Formula; System; Functional; Remark; Quadrupole interaction constant C_Q of the ⁷¹Ga nucleus [MHz]
a-Ga-Zn-O (cation ratio Ga:Zn = 2:1); "Ga atom (bonded to 4 O; 3.70 Å from the defect) at interstitial H (charge -1; as H on metal; nearest metals Zn at 1.6 Å, Ga at 1.9 Å, Ga at 2.9 Å, Ga at 2.9 Å and Ga at 3.0 Å)"; LAK on r2SCAN geometries; "such values missed their lab check; a learned potential made the glass; usually not the lowest form at this charge"; 14.0